{"compound": "pristine platinum (111) substrate", "system": "surface Pt atom (bonded to 9 Pt, and to N of the adsorbate; 0.2 Å above the adsorbate-free surface's top heavy atom) beside intact adsorbed pyridine, coverage 0.94 × 10¹⁴ cm⁻²", "method": "r2SCAN ΔSCF on r2SCAN+rVV10 geometries", "remark": "its lab check passed, but had no case like this", "core-level Pt 4f7/2 binding energy (from the Fermi level, calibrated to one measured line) [eV]": 71.19, "core-level Pt 4f7/2 binding-energy shift (relative to the substrate's own line) [eV]": 0.13, "initial-state part of the Pt 4f7/2 shift (relative to the substrate's own line) [eV]": -0.06, "final-state (screening) part of the Pt 4f7/2 shift (relative to the substrate's own line) [eV]": 0.19}